First-principles data

r2SCAN+rVV10 predicts that ZnTi3Hf2B8 in R-3m, #166 (partner: Cu(111)) has a Wad on Cu(111) (r²SCAN+rVV10) of 4.27 J m⁻² and a Wad/W_coh with Cu(111) (r²SCAN+rVV10) of 1.15.
r2SCAN+rVV10 gives Be4PtRh in F222, #22 (partner: Cu(111)) a Wad on Cu(111) (r²SCAN+rVV10) of 3.91 J m⁻².
r2SCAN+rVV10 predicts that LiHf3Re2 in P-3m1 (partner: Cu(111), face: (0 0 1)) has a Wad on Cu(111) (r²SCAN+rVV10) of 3.58 J m⁻².